Computed values

Ba2Au3InAl4 intermetallic [P-4m2] was studied in DFT (r2SCAN), where its density of states at the Fermi level equals 0.48 per eV per atom.
Within DFT (r2SCAN), MgNiIr2 [Cm] is found to have a Mg-site V_zz of -1.32 ×10²¹ V/m², a Mg quadrupolar asymmetry parameter η_Q of 0.45, an abs(C_Q) for Mg of 6.35 MHz, a max. NQR freq. (Mg) of 1.84 MHz, a Ni-site V_zz of 1.72 ×10²¹ V/m² and a Ni quadrupolar asymmetry parameter η_Q of 0.35.
PdTiO4 (palladium titanium oxide) [Cmmm] was studied in DFT (r2SCAN), where its interband absorption edge equals 1.04 eV, its solar energy absorption of an opaque layer equals 67 %, its visible light transmission (VLT) through a 10 nm film equals 45 %, its spectral width of the indefinite-permittivity range equals 0.00 eV and its mean ε2 over 800–2500 nm (interband only, no Drude term) equals 1.3.
Within hybrid DFT (HSE06), o'-P2O5 [Pnma] is found to have a theoretical band gap of 7.44 eV. When P2O5 (amorphous) is measured, the optical gap is 8.6 eV (UV absorption edge).
Within DFT (r2SCAN), Mn3Zn7 [C2/m] is found to have a ρλ along the worst axis of 13.5 ×10⁻¹⁶ Ω m² and a spin polarisation of the current of 66 %.
Within DFT (r2SCAN), ZrNbAlC [P63mc] is found to have an imaginary part of the interband dielectric function at 3 eV of 14 and an imaginary part of the interband dielectric function at 5 eV of 11.
K2Ac2Zr3O10 (potassium actinium zirconium oxide) [I4/mmm] was studied in r²SCAN shifted to the HSE06 gap, where its absorption threshold for vertical transitions at α = 1 μm⁻¹ equals 5.48 eV, its theoretical blueshift of the absorption onset from the bandgap equals 0.54 eV, its absorption threshold for vertical transitions at α = 10 μm⁻¹ equals 6.41 eV, its coefficient of direct absorption for 589 nm light equals 0.00 per μm and its ideal solar cell efficiency η (thickness L = 0.5 μm, direct absorption) equals 0.0 %.
Within DFT (r2SCAN), NiZr6Cl15 (nickel zirconium chloride) [Im-3m] is found to have a bulk modulus B_0 of 33 GPa.